crystal	symmetry	case	theory	remark	result
ZrHfO4	Pc	complex formed by lanthanum on the hafnium site and a missing oxygen atom, polar orthorhombic phase, Hf and Zr in alternate (001) planes, charge +2, spin 1/2, on the O site with 2 Hf and 1 Zr at a mean 2.11 Å, about C1 symmetry, nucleus: La with 8 O at 2.28 to 3.24 Å, part of the defect, 4.7 Å from the atom with the most spin	PBEsol on HSE06 geometries	the defect's images may have set the spin's place	net spin on the atom (in its Voronoi cell) 0.014 electrons
surface reaction BH2N(C(CH3)(NCH3))(CH3)(ads) → Me-amd(ads) + BH2(ads) on Co(0001)	-	Me-amd: N,N'-dimethylacetamidinate	rev-vdW-DF2	not checked against measurements; a lower, chelated state may have been missed	reaction energy (each species adsorbed separately) 0.72 eV
Si-H bond cleavage of cluster Si(GeH3)3-H (SiGe model) by HF2⁻(aq) with NH4⁺(aq)	-	3 extra explicit H2O, [preassociated etchant] = 1 M, associative mechanism	LC-ωPBE-D3(BJ)/SMD//B3LYP-D4	this method missed its lab check; no saddle was found, so a constrained structure stands in for it	Gibbs energy of the first transition state relative to the separated reactants (Si-F forms and H transfer, 25 °C) 77.4 kJ/mol
monoclinic HfO2	P21/c	W on Hf's site next to interstitial H, charge 0, C1 symmetry, atom: the defect's H, with 1 W and 1 Hf as neighbours	r2SCAN	-	on-site force constant (stiffest axis, with all other atoms held) 17.1 eV/Å²; on-site force constant (middle axis, with all other atoms held) 5.66 eV/Å²; on-site force constant (softest axis, with all other atoms held) 4.01 eV/Å²; harmonic zero-point energy with H less that with D 80 meV
SnS-type SnSiSSe monolayer with Si and Se on top and Sn and S on the bottom	-	whole-cell coherent switching, frozen lattice	r2SCAN	not checked against measurements; the gap closes away from the polar form, so it's sensitive to the k-mesh	switching barrier 637.37 meV per 4-atom cell
clean surface of Al2O3 in the amorphous phase	-	C atom (bonded to 3 H and In; one of 2 alike) of intact adsorbed InMe3, 0.90 nm⁻² coverage	HSE06 ΔSCF on r2SCAN+rVV10 geometries	not checked against measurements; one small patch, and a learned potential made the glass; partly dissociated, with a bond stretched by over 18%; at best metastable, as a reacted form is lower	core-level C 1s binding-energy shift (relative to C bonded to 3 H and In in gaseous InMe3) 0.24 eV
A-La2O3	-	carbon on the oxygen site, overall spin moment 1 μB when the defect charge is +5, 0 μB when it is +4, metastable arrangement when it is +5	HSE06	it has rearranged away from the named sites; one charge is never the lowest (negative U); an unsure charge correction; the host also self-traps holes; from an extrapolated curve; such barriers missed their lab check, and real ones can be far lower	Marcus capture barrier (hole capture at charge +4) 0.15 eV
wurtzite BeO with Zn on 33.3% of the cation sites	-	stress-free, one quasi-random Be32Zn16O48 cell, uniform polarization reversal through the layered hexagonal structure	HSE06 on r2SCAN+rVV10 geometries	not checked against measurements	switching barrier 236.5 meV per formula unit
a Si dangling bond (backed by two Si and one Ge) near the interface of SiO2 on Si0.5Ge0.5(001) strained to Si	-	0.8 Å into the Si0.5Ge0.5 from interface 2, total charge 0, reaction: Si-H + HF → Si-F + H2	HSE06	one path at one site in one model; the reactants have a lower arrangement; not checked against measurements	energy of the initial state relative to the neutral passivated site alone and HF in the gas 0.16 eV
NiSi2	Fm-3m	indium on the silicon site, rich limits from the elemental reference phases or the onset of spontaneous vacancy formation, neglecting secondary compound phases	optB86b-vdW on r2SCAN geometries	not checked against measurements	solution energy (Ni-rich, In from bulk In) 0.36 eV; solution energy (Si-rich, In from bulk In) 0.85 eV
diamond cubic Si	Fd-3m	Zn on Si's site next to interstitial F, net spin 2 μB at charge +1 and 1 μB at charge 0	r2SCAN	the spin is unsure; one charge would lose its carrier to a band	mass-weighted displacement ΔQ between the charge states (+1/0) 2.77 amu^½ Å; largest displacement of an atom between the charge states (+1/0) 0.47 Å
Te on Si's site near the interface of pseudomorphic Si0.75Ge0.25 on Si(001)	-	2.0 Å into the Si from interface 1, at a site bonded to 4 Si	HSE06	one site in one model; this method missed its lab check	vertical level above valence band of Si0.75Ge0.25 (charge 0 to +1) 0.73 eV; relaxation energy after the vertical transition (charge 0 to +1) 0.01 eV; mass-weighted displacement ΔQ between the charge states (+1/0) 0.3 amu^½ Å
near-interface Si vacancy at nitrided SiO2 on the polar faces of 4H-SiC	-	3.2 Å into the 4H-SiC from interface 1, the Si face, (0001), of 4H-SiC against nitrided SiO2, at a site bonded to 4 C	HSE06	one site in one model	net spin moment (charge state -3) 1 μB; shortest distance across the vacancy, C-C (charge state -3) 3.34 Å; largest Hirshfeld spin of one atom, on C (charge state -3) 0.54 μB
beta-Ga2O3	C2/m	In on Ga's site next to a vacancy of Ga, charge -1, spin 1, on the Ga site with 4 O at a mean 1.84 Å and the Ga site with 6 O at a mean 2.00 Å, about Cs symmetry, nucleus: Ga with 6 O at 1.97 to 2.00 Å, part of the defect, 3.78 Å from the atom with the most spin	PBEsol on HSE06 geometries	the isotropic part lacks core polarization	isotropic ⁶⁹Ga hyperfine coupling a -10.7 MHz; axial ⁶⁹Ga hyperfine coupling b (A∥ = a + 2b) 0.34 MHz
isolated neutral Hf–Hg atom pair	-	lowest-lying state found, measured from the free-atom dissociation limit	scalar-relativistic CCSD(T)	not checked against measurements; lacks spin-orbit coupling, which matters here	interaction energy (1.1 Å apart) 198.5 eV; interaction energy (1.2 Å apart) 127.9 eV; interaction energy (1.3 Å apart) 83.83 eV; interaction energy (1.4 Å apart) 55.75 eV; interaction energy (1.5 Å apart) 37.55 eV; interaction energy (1.6 Å apart) 25.59 eV
Re	P63/mmc	F interstitial at the (0001) I2 stacking fault	r2SCAN	-	Bader charge of F (on the lowest site in the fault) -0.77 e; distance from F to its nearest atom (on the lowest site in the fault) 2.075 Å; Bader charge of F (far from the fault) -0.77 e; distance from F to its nearest atom (far from the fault) 2.004 Å; relaxation volume (far from the fault) 11.8 Å³
reaction Pt(CH2CHCH2)2* → Pt(CH2CHCH2)(CH2CHCH)* + H* on Si-terminated PtSi(011) (axes b < a < c) precovered with 5.7 I per nm²	-	1.58 nm² of surface per periodic cell	harmonic transition-state theory on rev-vdW-DF2	this method missed its lab check on clean surfaces' barriers; the surface itself rearranges; the layer rearranges into a higher form than its reference, and a lower one may exist; an adsorbed state may be short-lived; only an estimate, as no saddle converged; may be too fast, as any rise to the separated fragments isn't counted	log10 of the forward rate constant in s⁻¹ (200 °C) 3.6; log10 of the forward rate constant in s⁻¹ (300 °C) 5.3; log10 of the forward rate constant in s⁻¹ (400 °C) 6.5
4H-SiC	-	complex formed by phosphorus on the silicon site and titanium on the silicon site, 4H polytype, charge 0, C1 symmetry, local vibrational mode: the only one, mostly of atoms other than the defect's P, in a phonon gap	HSE06 at r2SCAN's lattice	its lab check passed, but had no case like this	harmonic wavenumber 673 cm-1
C49-TiSi2(021), Si-terminated, with one Si at 5.1 Å depth replaced by Hf	-	a shortest, c intermediate, b longest axis	r2SCAN+rVV10 on rescaled rev-vdW-DF2 geometries	the same calculation in rev-vdW-DF2 missed its lab check on pure metals; the real surface would probably be partly covered by its own adatoms	substitution energy (Hf taken from solid Hf, Si returned to solid Si) 1.98 eV
inward diffusion of O at the stepped Ru(10-15) surface	-	the most weakly bound atom of an adsorbed layer of 14.8 O atoms/nm² (15 per cell), with the others left on the surface, from its most stable site up to 2.15 Å deep to that 2.15 to 4.3 Å deep	rev-vdW-DF2 + harmonic transition-state theory	not checked against measurements	log10 of the rate constant in s⁻¹ (200 °C) -13.4; log10 of the rate constant in s⁻¹ (300 °C) -8.8; log10 of the rate constant in s⁻¹ (400 °C) -5.5
gaseous Pt(PF3)2	-	name: bis(trifluorophosphine)platinum	G0W0@ωB97X-D3(BJ)//ωB97X-D3(BJ)	not checked against measurements	binding energy of occupied level 13 (counted from the highest, with levels of like energy grouped) 22.9 eV; binding energy of occupied level 14 (counted from the highest, with levels of like energy grouped) 38.6 eV; binding energy of occupied level 15 (counted from the highest, with levels of like energy grouped) 40.1 eV
the reaction H2* → 2 H* on Mo(110) precovered with 3.6 PF3 per nm²	-	1.12 nm² cell	r2SCAN+rVV10//rev-vdW-DF2	the same calculation in rev-vdW-DF2 missed its lab check on clean surfaces' barriers; it may split as it lands; the top lies below the separated reactants or products	activation barrier from the adsorbed reactant -0.05 eV
Ti2N	P42/mnm	argon interstitial migration, direction of minimum diffusivity, lying in the (001) plane	r2SCAN+rVV10 + harmonic transition-state theory on rescaled r2SCAN geometries and vibrations	not checked against measurements; one saddle of the network is mostly a move of host atoms, with an assumed prefactor; in at least one functional the barrier is too small to resolve; rough, as the barrier is comparable to kT	log10 of the diffusivity in m²/s (100 °C) -41.7; log10 of the diffusivity in m²/s (400 °C) -26.1; log10 of the diffusivity in m²/s (800 °C) -18.9; activation energy of diffusion (Arrhenius slope at 400 °C) 2.59 eV; log10 of the diffusion prefactor D0 in m²/s (400 °C) -6.7
AlOs	Pm-3m	platinum on the aluminum site, rich limits from the elemental reference phases or the onset of spontaneous vacancy formation, neglecting secondary compound phases	RPBE on r2SCAN geometries	not checked against measurements	solution energy (Os-rich, Pt from bulk Pt) 0.94 eV; solution energy (Al-rich, Pt from bulk Pt) 1.66 eV
gas-phase dissociative ionization e⁻ + Se(NHMe)(NEtMe) → Se(NHMe)⁺ + NEtMe + 2 e⁻	-	-	ωB97M-V//ωB97X-D3(BJ)	not checked against measurements	thermochemical threshold energy at 0 K 9.91 eV
non-crystalline InGaZnO4	-	Zn atom (neighbours O at 1.94, 2.01 and 2.03 Å; H at 1.77 Å; nearest metal Zn at 3.10 Å; 1.77 Å from the defect) at an O vacancy holding one H (charge 0; as H on metal; the missing O was bonded to 1 Ga and 3 Zn; nearest metals Zn at 1.7 Å, Zn at 1.9 Å, Ga at 2.1 Å, Zn at 2.2 Å and In at 3.4 Å)	HSE06 on r2SCAN geometries	not checked against measurements; a learned potential made the glass; it may ionize in a larger cell; the isotropic part lacks core polarization; this form is never the stable one in HSE06	isotropic ⁶⁷Zn hyperfine coupling 24.3 MHz; principal ⁶⁷Zn hyperfine value (smallest in size) 21.2 MHz; principal ⁶⁷Zn hyperfine value (middle in size) 22.2 MHz; principal ⁶⁷Zn hyperfine value (largest in size) 29.5 MHz
amorphous InGaZnO_x (In/Ga/Zn molar ratio 1/4/1)	-	O atom (bonded to 3 Ga; 3.43 Å from the defect) at interstitial H (charge +1; as a hydroxyl; nearest metals Ga at 2.4 Å, Ga at 2.4 Å, Ga at 2.8 Å, Zn at 2.9 Å and Ga at 3.0 Å)	HSE06 on r2SCAN geometries	such values missed their lab check; a learned potential made the glass	quadrupole coupling C_Q of ¹⁷O 2.68 MHz
OsSi	Pm-3m	-	r2SCAN	not checked against measurements	bulk ballistic conductance per area at 300 K (along [10-1]) 0.457 ×10¹⁵ S/m²
molecular O2 at an interstitial site in a-In-Zn-O (In:Zn atomic ratio 1:5)	-	at a site beside a void where it rests at charge 0 as a triplet O2 molecule, O–Zn bonds of 2.26 Å and 2.24 Å, Fermi level at the conduction band minimum, against O2 gas	HSE06 (relaxed in HSE06)	a learned potential made the glass; not checked against measurements, and a related check on crystals missed; without dispersion; one site in one model	formation energy (charge -1) 0.33 eV; formation energy (charge -2) 0.06 eV
cubic Y2O3	-	complex formed by fluorine on the oxygen site and an interstitial hydrogen atom, charge -1, spin 1/2, about C1 symmetry, nucleus: Y with 6 O at 2.25 to 2.38 Å, 3.75 Å from the atom with the most spin	r2SCAN on HSE06 geometries	-	net spin on the atom (in its Voronoi cell) 0.125 electrons
α-cristobalite SiO2(101) with 4.9 single silanols per nm²	-	reaction O-SiH2(NMe2)* + H2O → O-SiH2(OH)* + HNMe2 (co-reactant's ligand exchange; following O-H* + SiH2(NMe2)2 → O-SiH2(NMe2)* + HNMe2; the grafted Si is bonded to one O of the surface), 1.63 nm² cell	transition-state theory on HSE06-D3(BJ)//r2SCAN+rVV10	r2SCAN+rVV10 missed its lab check on barriers	log10 of the rate constant of crossing the barrier in s⁻¹ (from the adsorbed state, 300 °C) 5.5; log10 of the rate constant of crossing the barrier in s⁻¹ (from the adsorbed state, 400 °C) 6.3
aqueous cleavage of the Ge-O bond of Ge(GeH3)2(OH)-OGeH3 (a cluster model of germanium's native oxide) by acid hydrolysis with H3O⁺	-	associative attack at 1 molar etchant, with 3 more water molecules included explicitly	ωB97M-V/SMD//B3LYP-D4	this method missed its lab check	Gibbs energy barrier at 25 °C (largest rise from the reactants or any minimum reached first) 30.9 kJ/mol; log10 of the Eyring rate per bond in s⁻¹ (25 °C, 1 mol/L of etchant) 7.4; log10 of the second-order Eyring rate constant per bond in L mol⁻¹ s⁻¹ (25 °C, dilute limit) 7.4